Within MACE-MPA-0 (machine-learned potential), Mg₂GeSiO₆ [R3] is found to have a volume of 9.6 A^3/atom.

Within DFT-PBE, a (101̄0) surface slab of NbN (niobium nitride) (about 8 Å thick, with Ta for the outermost Nb) is found to have a density of states N(E) averaged over approximately E_F ± 0.2 eV of 0.486 states/eV per atom.

The (110) surface of LiBeIrCu [F-43m] (7.8 Å film) was studied in SevenNet-l3i5 (machine-learned potential), where its surface energy σ equals 1.27 J/m².

Substitutional Se on the S site (next to 3 Cd and 1 Hg) in ordered Cd₀.₅Hg₀.₅S [R3m] (1 in 14) was studied in MACE-MPA-0 (machine-learned potential), where its substitutional energy equals -0.02 eV.